Computed values

Task: estimate the r2SCAN meta-GGA result for Sc3ZrN4 (Cmmm, No. 65).
Answer: current spin polarisation (positive for majority spin) 0.00 %, min. plasma freq. over all directions 4.91 eV, largest principal plasma frequency 5.14 eV, ρ × λ 16.7 10⁻¹⁶ Ω m², minimum ρλ over the transport axes 16.2 10⁻¹⁶ Ω m² and ρλ figure of merit along the least favorable axis 17.7 10⁻¹⁶ Ω m²

Task: estimate the r²SCAN+rVV10 result for KIn3Cl6 (Pmc2_1, No. 26).
Answer: current spin polarisation (positive for majority spin) 0.00 %, r.m.s. velocity on the Fermi surface 5.88 10⁵ m/s, min. plasma freq. over all directions 2.34 eV, ρ × λ 47.8 10⁻¹⁶ Ω m², minimum ρλ over the transport axes 42.7 10⁻¹⁶ Ω m² and ρλ figure of merit along the least favorable axis 54.2 10⁻¹⁶ Ω m²

Task: estimate the r²SCAN+rVV10 result for Bi3Te (P-3m1).
Answer: current spin polarisation (positive for majority spin) 0.00 %, r.m.s. velocity on the Fermi surface 5.68 10⁵ m/s, min. plasma freq. over all directions 3.57 eV, ρ × λ 22.1 10⁻¹⁶ Ω m², minimum ρλ over the transport axes 22.0 10⁻¹⁶ Ω m² and ρλ figure of merit along the least favorable axis 22.3 10⁻¹⁶ Ω m²

Q: What does r²SCAN+rVV10 give for In3Se4 (C2/m)?
A: The current spin polarisation (positive for majority spin) is 0.00 %, the r.m.s. velocity on the Fermi surface is 8.80 10⁵ m/s, the min. plasma freq. over all directions is 1.89 eV, the ρ × λ is 34.5 10⁻¹⁶ Ω m², the minimum ρλ over the transport axes is 24.9 10⁻¹⁶ Ω m² and the ρλ figure of merit along the least favorable axis is 114.5 10⁻¹⁶ Ω m².

Task: estimate the r2SCAN meta-GGA result for Ta3BC2 (Cmcm, No. 63).
Answer: current spin polarisation (positive for majority spin) 0.00 %, min. plasma freq. over all directions 1.76 eV, largest principal plasma frequency 5.56 eV, ρ × λ 17.5 10⁻¹⁶ Ω m², minimum ρλ over the transport axes 11.8 10⁻¹⁶ Ω m² and ρλ figure of merit along the least favorable axis 85.9 10⁻¹⁶ Ω m²

Q: What does r²SCAN+rVV10 give for CdIn (P4/nmm)?
A: The current spin polarisation (positive for majority spin) is 0.00 %, the r.m.s. velocity on the Fermi surface is 14.25 10⁵ m/s, the min. plasma freq. over all directions is 7.64 eV, the ρ × λ is 9.3 10⁻¹⁶ Ω m², the minimum ρλ over the transport axes is 8.3 10⁻¹⁶ Ω m² and the ρλ figure of merit along the least favorable axis is 12.3 10⁻¹⁶ Ω m².

Q: What does r²SCAN+rVV10 give for Cu3In (Pmmn, No. 59)?
A: The current spin polarisation (positive for majority spin) is 0.00 %, the r.m.s. velocity on the Fermi surface is 10.56 10⁵ m/s, the min. plasma freq. over all directions is 7.71 eV, the ρ × λ is 8.1 10⁻¹⁶ Ω m², the minimum ρλ over the transport axes is 7.5 10⁻¹⁶ Ω m² and the ρλ figure of merit along the least favorable axis is 8.8 10⁻¹⁶ Ω m².

Task: estimate the r2SCAN meta-GGA result for SnSb4As3 (R3m, No. 160).
Answer: current spin polarisation (positive for majority spin) 0.00 %, min. plasma freq. over all directions 3.04 eV, largest principal plasma frequency 3.33 eV, ρ × λ 32.6 10⁻¹⁶ Ω m², minimum ρλ over the transport axes 29.9 10⁻¹⁶ Ω m² and ρλ figure of merit along the least favorable axis 39.6 10⁻¹⁶ Ω m²

Task: estimate the r²SCAN+rVV10 result for Sr2HfNbO6 (P21/c).
Answer: current spin polarisation (positive for majority spin) 0.00 %, r.m.s. velocity on the Fermi surface 2.26 10⁵ m/s, min. plasma freq. over all directions 1.18 eV, ρ × λ 56.8 10⁻¹⁶ Ω m², minimum ρλ over the transport axes 46.4 10⁻¹⁶ Ω m² and ρλ figure of merit along the least favorable axis 83.4 10⁻¹⁶ Ω m²

Task: estimate the r2SCAN meta-GGA result for BaNb3S6 (P-62m, No. 189).
Answer: current spin polarisation (positive for majority spin) 0.00 %, min. plasma freq. over all directions 0.54 eV, largest principal plasma frequency 2.40 eV, ρ × λ 42.3 10⁻¹⁶ Ω m², minimum ρλ over the transport axes 29.1 10⁻¹⁶ Ω m² and ρλ figure of merit along the least favorable axis 465.6 10⁻¹⁶ Ω m²

Task: estimate the r²SCAN+rVV10 result for MgGaAl2 (P4/mmm, No. 123).
Answer: current spin polarisation (positive for majority spin) 0.00 %, r.m.s. velocity on the Fermi surface 14.18 10⁵ m/s, min. plasma freq. over all directions 9.69 eV, ρ × λ 7.6 10⁻¹⁶ Ω m², minimum ρλ over the transport axes 7.6 10⁻¹⁶ Ω m² and ρλ figure of merit along the least favorable axis 7.7 10⁻¹⁶ Ω m²

Task: estimate the r2SCAN meta-GGA result for Ag3Zn5Al3 (R3m, No. 160).
Answer: current spin polarisation (positive for majority spin) 0.00 %, min. plasma freq. over all directions 6.39 eV, largest principal plasma frequency 6.88 eV, ρ × λ 12.5 10⁻¹⁶ Ω m², minimum ρλ over the transport axes 12.5 10⁻¹⁶ Ω m² and ρλ figure of merit along the least favorable axis 12.5 10⁻¹⁶ Ω m²

Task: estimate the r2SCAN meta-GGA result for TiWC2 (P6_3/mmc, No. 194).
Answer: current spin polarisation (positive for majority spin) 0.00 %, min. plasma freq. over all directions 1.58 eV, largest principal plasma frequency 2.03 eV, ρ × λ 58.4 10⁻¹⁶ Ω m², minimum ρλ over the transport axes 51.7 10⁻¹⁶ Ω m² and ρλ figure of merit along the least favorable axis 78.7 10⁻¹⁶ Ω m²

Q: What does r²SCAN+D4 give for HfCu (P4/nmm, No. 129)?
A: The current spin polarisation (positive for majority spin) is 0.00 %, the r.m.s. velocity on the Fermi surface is 5.20 10⁵ m/s, the plasma energy along the a direction is 5.27 eV, the b-axis plasma frequency is 5.27 eV, the Drude plasma frequency for E ∥ c is 3.86 eV and the min. plasma freq. over all directions is 3.86 eV.

Task: estimate the r2SCAN meta-GGA result for CaNbO3 (Pnma, No. 62).
Answer: current spin polarisation (positive for majority spin) 0.00 %, min. plasma freq. over all directions 3.88 eV, largest principal plasma frequency 4.23 eV, ρ × λ 14.9 10⁻¹⁶ Ω m², minimum ρλ over the transport axes 13.6 10⁻¹⁶ Ω m² and ρλ figure of merit along the least favorable axis 15.7 10⁻¹⁶ Ω m²

Q: What does r2SCAN meta-GGA give for Mg2SnN (P6_3/mmc, No. 194)?
A: The current spin polarisation (positive for majority spin) is 0.00 %, the min. plasma freq. over all directions is 1.88 eV, the largest principal plasma frequency is 7.37 eV, the ρ × λ is 15.4 10⁻¹⁶ Ω m², the minimum ρλ over the transport axes is 11.2 10⁻¹⁶ Ω m² and the ρλ figure of merit along the least favorable axis is 65.1 10⁻¹⁶ Ω m².

Task: estimate the r2SCAN meta-GGA result for NaSn4As3 (R-3m, No. 166).
Answer: current spin polarisation (positive for majority spin) 0.00 %, min. plasma freq. over all directions 2.16 eV, largest principal plasma frequency 2.84 eV, ρ × λ 39.8 10⁻¹⁶ Ω m², minimum ρλ over the transport axes 37.6 10⁻¹⁶ Ω m² and ρλ figure of merit along the least favorable axis 44.9 10⁻¹⁶ Ω m²

Q: What does r²SCAN+rVV10 give for Sc6OsTe2 (P-62m, No. 189)?
A: The current spin polarisation (positive for majority spin) is 0.00 %, the r.m.s. velocity on the Fermi surface is 1.82 10⁵ m/s, the min. plasma freq. over all directions is 1.58 eV, the ρ × λ is 33.1 10⁻¹⁶ Ω m², the minimum ρλ over the transport axes is 25.2 10⁻¹⁶ Ω m² and the ρλ figure of merit along the least favorable axis is 39.1 10⁻¹⁶ Ω m².

Task: estimate the r2SCAN meta-GGA result for Hf2TlC (P6_3/mmc, No. 194).
Answer: current spin polarisation (positive for majority spin) 0.00 %, min. plasma freq. over all directions 1.85 eV, largest principal plasma frequency 4.96 eV, ρ × λ 21.1 10⁻¹⁶ Ω m², minimum ρλ over the transport axes 15.4 10⁻¹⁶ Ω m² and ρλ figure of merit along the least favorable axis 82.2 10⁻¹⁶ Ω m²

Task: estimate the r2SCAN meta-GGA result for PtAu3H (R3m, No. 160).
Answer: current spin polarisation (positive for majority spin) 0.00 %, min. plasma freq. over all directions 6.78 eV, largest principal plasma frequency 8.03 eV, ρ × λ 9.5 10⁻¹⁶ Ω m², minimum ρλ over the transport axes 8.5 10⁻¹⁶ Ω m² and ρλ figure of merit along the least favorable axis 12.6 10⁻¹⁶ Ω m²

Q: What does r2SCAN meta-GGA give for Ca2Ta2O6F (Fd-3m, No. 227)?
A: The current spin polarisation (positive for majority spin) is 38 %, the min. plasma freq. over all directions is 0.50 eV, the largest principal plasma frequency is 0.50 eV, the ρ × λ is 219.2 10⁻¹⁶ Ω m², the minimum ρλ over the transport axes is 219.2 10⁻¹⁶ Ω m² and the ρλ figure of merit along the least favorable axis is 219.2 10⁻¹⁶ Ω m².

Task: estimate the r2SCAN meta-GGA result for SrTa2Nb2O6 (P4/mmm, No. 123).
Answer: current spin polarisation (positive for majority spin) 0.00 %, min. plasma freq. over all directions 3.06 eV, largest principal plasma frequency 3.42 eV, ρ × λ 25.7 10⁻¹⁶ Ω m², minimum ρλ over the transport axes 25.4 10⁻¹⁶ Ω m² and ρλ figure of merit along the least favorable axis 26.3 10⁻¹⁶ Ω m²

Task: estimate the r2SCAN meta-GGA result for Ta7Nb11Te24 (P2/m, No. 10).
Answer: current spin polarisation (positive for majority spin) -8 %, min. plasma freq. over all directions 1.27 eV, largest r2SCAN plasma frequency ωp over all directions 2.22 eV, ρ × λ 39.9 10⁻¹⁶ Ω m², minimum ρλ over the transport axes 28.1 10⁻¹⁶ Ω m² and ρλ figure of merit along the least favorable axis 77.9 10⁻¹⁶ Ω m²

Task: estimate the r2SCAN meta-GGA result for BaNi2Ge2 (I4/mmm, No. 139).
Answer: current spin polarisation (positive for majority spin) 0.00 %, min. plasma freq. over all directions 3.21 eV, largest principal plasma frequency 5.11 eV, ρ × λ 13.8 10⁻¹⁶ Ω m², minimum ρλ over the transport axes 10.8 10⁻¹⁶ Ω m² and ρλ figure of merit along the least favorable axis 30.5 10⁻¹⁶ Ω m²